Calculated properties

15R-SiC (No. 160) | PBE | directionally averaged hole effective mass (harmonic mean) 0.609 m_e; vs measured: SiC (6H, P63mc): hole mass = 1 m_e (single overall value)
KLuHf2O6 (Amm2), at 8 GPa | PBEsol | directionally averaged hole effective mass (harmonic mean) 1.605 m_e